formula; space group; theory; volume per atom [A^3/atom]
Bi2Se2S; Pnma; HSE06+D3; 25.4